Calculated properties

V2NiS4 (C2/m) | HSE06 | theoretical lowest direct bandgap 1.20 eV
InPd14Ti (P4/mmm) | r2SCAN | EFG tensor eigenvalue V_zz for Ti -1.41 ×10²¹ V/m² | EFG asymmetry (Ti) 0.00 | magnitude of the Ti quadrupole coupling constant 8.40 MHz | highest zero-field quadrupole resonance frequency of the Ti nuclei 1.80 MHz | EFG tensor eigenvalue V_zz for In -0.54 ×10²¹ V/m² | EFG asymmetry (In) 0.00
Bi2K3Rb3 (P3m1) | r2SCAN+rVV10 shifted to the HSE06 gap | n(0) 2.88 | electronic contribution to the dielectric constant 8.27 | refractive index at 589 nm 2.41 | birefringence in the long-wavelength limit 0.280 | birefringence Δn at 589 nm 0.186 | energy at which direct absorption first reaches 1 per micrometre 0.53 eV
Ni3TaMg2Sb3 (Cc) | r2SCAN | mean Bader charge on magnesium atoms 1.62 e | mean Bader charge on tantalum atoms 1.30 e | mean Bader charge on nickel atoms -0.89 e | mean Bader charge on antimony atoms -0.62 e
GaYLa (Pnma) | r2SCAN | Fermi-level density of states 0.37 per eV per atom
Ir2Mg5 (P6_3/mmc) | r2SCAN | width of the energy range where the principal components of Re ε differ in sign 0.00 eV | ⟨ε_2^inter⟩ (800–2500 nm) 37
Pd5Sr6O15 (C2) | r2SCAN | elastic constant C46 8.4 GPa
TmHIBr (R3m) | r2SCAN+rVV10 | in-plane (ab) hole effective mass 0.88 m_0 | hole effective mass along c 1.3 m_0
La8P3S5 (R-3m) | r2SCAN+rVV10 | G 46.9 GPa | Young's modulus of elasticity 118 GPa | transverse contraction ratio 0.26 | D_calc 5.41 g cm⁻³ | incompressibility K 83.1 GPa | universal anisotropy index A^U 1.4
AuKI2Br (I4/mmm) | r2SCAN+rVV10 | mean Bader charge on potassium atoms 0.90 e | mean Bader charge on gold atoms 0.16 e | mean Bader charge on iodine atoms -0.29 e | mean Bader charge on bromine atoms -0.47 e
C34H28N4 (C2/m) | r2SCAN+rVV10 shifted to the HSE06 gap | n_b(589 nm) 1.57 | n at 589 nm along the indicatrix axis 5° from the crystallographic c axis 1.98 | RI at 589 nm (almost normal to the bc plane) 2.37
VNi9Al2 (P4/mmm) | r2SCAN | ρ × λ (worst axis) 33.5 ×10⁻¹⁶ Ω m² | spin polarization P of the electric current 1 %
In3Ca5 (P-62m) | r2SCAN | nearest-neighbour bond length d(Ca–In) 3.33 Å
Ni4V3As4 (Pm) | r2SCAN | nearest-neighbour bond length d(Ni–As) 2.28 Å | nearest-neighbour bond length d(V–As) 2.44 Å
V2YGe2 (I4/mmm) | r2SCAN | CIE 1976 lightness 77 | a* (CIELAB colour) 0.00 | yellowness (b*) 5 | chroma (C*_ab) 5
Sb2OSe2 (C2/m) | r2SCAN+rVV10 | effective hole mass for density of states calculations 3.9 m_0 | VB effective density of states at 300 K 2e+20 cm⁻³ | splitting of the top two valence bands 0.06 eV